{"formula": "wurtzite AlN(0001) film sandwiched between two Al(111) electrodes under short-circuit boundary conditions", "case": "8 cation planes thick, fcc Al strained to fit the film, abrupt single-domain model, polarized from bottom to top, with one N vacancy in the layer of cation plane 2 from the bottom, one per 58 Å², neutral cell", "xc": "r²SCAN+rVV10", "remark": "not checked against measurements; an electrode reconstructed", "distance from the vacancy to the nearest N atom after relaxation [angstrom]": 2.93, "distance from the vacancy to the nearest Al atom after relaxation [angstrom]": 1.88}
{"formula": "amorphous In-Ga oxide (In:Ga = 1:1)", "case": "In atom (bonded to 5 O; 3.38 Å from the defect) at an O vacancy with one H 2.1 Å away (charge -1; as H on metal; the missing O was bonded to 2 In and 1 Ga; the metals nearest to the vacant site are Ga at 1.6 Å, In at 2.0 Å, In at 2.2 Å, In at 3.7 Å and Ga at 3.7 Å)", "xc": "r2SCAN meta-GGA", "remark": "not checked against measurements; a learned potential made the glass; it may ionize in a larger cell; metals trap two of the electrons, and in HSE06 such forms are almost never as stable as charge +1; without the cell's charged background, about 0.2 eV higher per unit of positive charge; with the core hole its sign may differ", "initial-state In 1s core-level shift (CLS) from the mean In binding energy in the defect-free film [eV]": -0.09, "defect-induced initial-state shift in the In 1s binding energy of the same atom [eV]": 0.02}